| crystal | space group | case | method | result |
|---|---|---|---|---|
| BaCaNi | P21/m, No. 11 | +1% uniaxial strain along [100] | DFT-PBEsol | volume 33.1 Å³ per atom |
| CoNiCuAl2 | P3m1, No. 156 | - | HISS | elastic constant C33 281.7 GPa; elastic constant C44 39.90 GPa; Poisson's ratio (Hill average) 0.338; longitudinal speed of sound in a polycrystal 6.026 km/s; transverse speed of sound in a polycrystal 2.983 km/s; elastic Debye temperature 426.1 K |
| Bi3InSe6 | R3m, No. 160 | - | r2SCAN+D3(BJ) | energy of formation -0.49 eV per atom |
| Pb5SSeTe3 | R3m, No. 160 | - | DFT-PBEsol | energy of formation -0.21 eV per atom |